Simulation summary

## monoclinic ordered Na2Ba0.5Sr0.5CdSb2 (space group Pm)
GGA-PBEsol results
density: 4.812 g/cm³
mean distance to the nearest neighbour: 3.092 Å
lattice constant a: 8.159 Å
lattice constant b: 4.802 Å
lattice constant c: 9.061 Å
β of the conventional cell: 90.24 °

## cubic ordered BeTe0.75Se0.25 (space group P-43m)
GGA-PBEsol results
density: 4.979 g/cm³
mean distance to the nearest neighbour: 2.329 Å
lattice constant a: 5.496 Å
mean distance from Te to its 4 nearest neighbours: 2.416 Å
mean distance from Se to its 4 nearest neighbours: 2.277 Å

## cubic AlB3N4 (space group P-43m)
GGA-PBE results
density: 3.386 g/cm³
mean distance to the nearest neighbour: 1.646 Å
lattice constant a: 3.840 Å
mean distance from B to its 4 nearest neighbours: 1.626 Å
mean distance from Al to its 4 nearest neighbours: 1.785 Å

## BiAsSb2S2Te4 (space group Cm)
PBE+D3(BJ) results
density: 6.368 g/cm³
mean distance to the nearest neighbour: 2.742 Å
lattice constant a: 19.76 Å
lattice constant b: 4.111 Å
lattice constant c: 7.117 Å
β of the conventional cell: 96.15 °

## Cd4Te3Se (space group P-43m)
GGA-PBE results
density: 5.472 g/cm³
mean distance to the nearest neighbour: 2.774 Å
lattice constant a: 6.515 Å
mean distance from Te to its 4 nearest neighbours: 2.855 Å
mean distance from Se to its 4 nearest neighbours: 2.725 Å

## rhombohedral Pt3Te5Se (space group R3)
PBE+D3(BJ) results
density: 10.25 g/cm³
mean distance to the nearest neighbour: 2.647 Å
lattice constant a: 6.938 Å
lattice constant c: 15.18 Å
mean distance from Se to its 3 nearest neighbours: 2.595 Å
mean distance from Te to its 3 nearest neighbours: 2.693 Å

## W2NbC3 (space group Cm)
r²SCAN results
density: 12.71 g/cm³
mean distance to the nearest neighbour: 2.191 Å
lattice constant a: 7.623 Å
lattice constant b: 2.958 Å
lattice constant c: 11.80 Å
β of the conventional cell: 102.7 °

## FeIrCo12 (space group R-3)
GGA-PBEsol results
density: 10.53 g/cm³
mean distance to the nearest neighbour: 2.436 Å
lattice constant a: 6.555 Å
lattice constant c: 12.15 Å
mean distance from Ir to its 12 nearest neighbours: 2.508 Å
mean distance from Fe to its 12 nearest neighbours: 2.476 Å

## Tl3AsSeS2 (space group Cm)
GGA-PBEsol results
density: 7.507 g/cm³
mean distance to the nearest neighbour: 2.596 Å
lattice constant a: 6.986 Å
lattice constant b: 10.11 Å
lattice constant c: 5.884 Å
β of the conventional cell: 117.8 °

## monoclinic W4Ta3Mo (space group Pm)
r²SCAN results
density: 16.81 g/cm³
mean distance to the nearest neighbour: 2.639 Å
lattice constant a: 5.120 Å
lattice constant b: 5.143 Å
lattice constant c: 5.154 Å
β of the conventional cell: 90.04 °

## rhombohedral ordered ZnSn0.5Si0.5O3 (space group R3)
GGA-PBEsol results
density: 6.089 g/cm³
mean distance to the nearest neighbour: 1.876 Å
lattice constant a: 5.078 Å
lattice constant c: 13.69 Å
mean distance from Sn to its 6 nearest neighbours: 2.068 Å
mean distance from Si to its 6 nearest neighbours: 1.821 Å

## MgZn3O4 (space group Pm-3m)
GGA-PBEsol results
density: 6.108 g/cm³
mean distance to the nearest neighbour: 2.130 Å
lattice constant a: 4.260 Å
mean distance from Mg to its 6 nearest neighbours: 2.130 Å
mean distance from Zn to its 6 nearest neighbours: 2.130 Å

## cubic V3W (space group Fm-3m)
GGA-PBEsol results
density: 10.26 g/cm³
mean distance to the nearest neighbour: 2.606 Å
lattice constant a: 6.018 Å
mean distance from V to its 8 nearest neighbours: 2.606 Å
mean distance from W to its 8 nearest neighbours: 2.606 Å

## rhombohedral ordered In0.5AlGa0.5O3 (space group R3)
GGA-PBEsol results
density: 5.663 g/cm³
mean distance to the nearest neighbour: 1.922 Å
lattice constant a: 5.031 Å
lattice constant c: 13.42 Å
mean distance from Al to its 6 nearest neighbours: 1.942 Å
mean distance from Ga to its 6 nearest neighbours: 2.007 Å

## rhombohedral K3ZnHg2Sb3 (space group R32)
GGA-PBE results
density: 4.913 g/cm³
mean distance to the nearest neighbour: 3.072 Å
lattice constant a: 8.272 Å
lattice constant c: 16.24 Å
mean distance from Hg to its 3 nearest neighbours: 2.820 Å
mean distance from Zn to its 3 nearest neighbours: 2.636 Å

## tetragonal GeC3 (space group P-4m2)
GGA-PBE results
density: 5.154 g/cm³
mean distance to the nearest neighbour: 1.730 Å
mean distance from Ge to its 4 nearest neighbours: 1.923 Å
mean distance from C to its 4 nearest neighbours: 1.751 Å

## monoclinic Be3ZnSTe2Se (space group Cm)
GGA-PBE results
density: 4.604 g/cm³
mean distance to the nearest neighbour: 2.289 Å
lattice constant a: 7.790 Å
lattice constant b: 7.757 Å
lattice constant c: 5.475 Å
β of the conventional cell: 90.16 °

## Li4TaNb3O12 (space group R3)
GGA-PBEsol results
density: 5.375 g/cm³
mean distance to the nearest neighbour: 1.923 Å
lattice constant a: 5.132 Å
lattice constant c: 27.61 Å
mean distance from Ta to its 6 nearest neighbours: 1.996 Å
mean distance from Nb to its 6 nearest neighbours: 1.995 Å

## cubic ordered Ta0.25Nb0.75C (space group Pm-3m)
GGA-PBE results
density: 9.367 g/cm³
mean distance to the nearest neighbour: 2.241 Å
lattice constant a: 4.481 Å
mean distance from Ta to its 6 nearest neighbours: 2.241 Å
mean distance from Nb to its 6 nearest neighbours: 2.241 Å

## cubic ordered SrZr0.75Ti0.25O3 (space group Im-3m)
GGA-PBE results
density: 5.144 g/cm³
mean distance to the nearest neighbour: 2.207 Å
lattice constant a: 8.232 Å
mean distance from Ti to its 6 nearest neighbours: 1.996 Å
mean distance from Zr to its 6 nearest neighbours: 2.079 Å

## tetragonal AlBP2 (space group P-4m2)
GGA-PBE results
density: 2.586 g/cm³
mean distance to the nearest neighbour: 2.126 Å
mean distance from B to its 4 nearest neighbours: 2.060 Å
mean distance from Al to its 4 nearest neighbours: 2.324 Å

## cubic ordered InSb0.25P0.75 (space group P-43m)
GGA-PBEsol results
density: 5.074 g/cm³
mean distance to the nearest neighbour: 2.597 Å
lattice constant a: 6.042 Å
mean distance from P to its 4 nearest neighbours: 2.577 Å
mean distance from Sb to its 4 nearest neighbours: 2.743 Å

## tetragonal Ba2HFCl2 (space group P-4m2)
GGA-PBE results
density: 4.222 g/cm³
mean distance to the nearest neighbour: 2.868 Å
mean distance from F to its 4 nearest neighbours: 2.677 Å
mean distance from H to its 4 nearest neighbours: 2.677 Å

## monoclinic ordered In0.5Ga0.1Al0.4As0.2Sb0.8 (space group C2)
r²SCAN results
density: 5.074 g/cm³
mean distance to the nearest neighbour: 2.667 Å
lattice constant a: 6.268 Å
lattice constant b: 31.25 Å
lattice constant c: 6.267 Å
β of the conventional cell: 90.16 °

## tetragonal BaSrZrPbO6 (space group P42/mmc)
GGA-PBEsol results
density: 6.935 g/cm³
mean distance to the nearest neighbour: 2.254 Å
lattice constant a: 5.931 Å
lattice constant c: 8.432 Å
mean distance from Pb to its 6 nearest neighbours: 2.127 Å

## trigonal In3AlB2P3Sb3 (space group P31m)
GGA-PBEsol results
density: 5.078 g/cm³
mean distance to the nearest neighbour: 2.261 Å
lattice constant a: 6.941 Å
lattice constant c: 6.673 Å
mean distance from Al to its 4 nearest neighbours: 2.629 Å
mean distance from B to its 4 nearest neighbours: 2.239 Å

## monoclinic Si2GeO6 (space group C2)
GGA-PBEsol results
density: 3.170 g/cm³
mean distance to the nearest neighbour: 1.639 Å
lattice constant a: 8.664 Å
lattice constant b: 4.933 Å
lattice constant c: 5.511 Å
β of the conventional cell: 90.67 °

## rhombohedral ordered LiTa0.75Nb0.25O3 (space group R3)
GGA-PBE results
density: 6.550 g/cm³
mean distance to the nearest neighbour: 1.948 Å
lattice constant a: 5.191 Å
lattice constant c: 27.88 Å
mean distance from Ta to its 6 nearest neighbours: 2.010 Å
mean distance from Nb to its 6 nearest neighbours: 2.008 Å

## orthorhombic ordered Al0.5In0.5P0.25As0.75 (space group Pmm2)
GGA-PBE results
density: 4.378 g/cm³
mean distance to the nearest neighbour: 2.499 Å
lattice constant a: 4.157 Å
lattice constant b: 8.347 Å
lattice constant c: 5.895 Å
mean distance from In to its 4 nearest neighbours: 2.629 Å

## rhombohedral ordered Si0.125Ge0.875 (space group R3)
GGA-PBE results
density: 5.189 g/cm³
mean distance to the nearest neighbour: 2.458 Å
lattice constant a: 9.885 Å
lattice constant c: 6.087 Å
mean distance from Si to its 4 nearest neighbours: 2.458 Å
mean distance from Ge to its 4 nearest neighbours: 2.511 Å

## orthorhombic Zn4SeO3 (space group Amm2)
GGA-PBE results
density: 5.236 g/cm³
mean distance to the nearest neighbour: 2.052 Å
lattice constant a: 3.487 Å
lattice constant b: 7.992 Å
lattice constant c: 8.841 Å
mean distance from O to its 4 nearest neighbours: 2.057 Å

## orthorhombic Fe3NiSi2 (space group Amm2)
GGA-PBEsol results
density: 7.367 g/cm³
mean distance to the nearest neighbour: 2.352 Å
lattice constant a: 3.886 Å
lattice constant b: 3.886 Å
lattice constant c: 8.430 Å
mean distance from Fe to its 14 nearest neighbours: 2.563 Å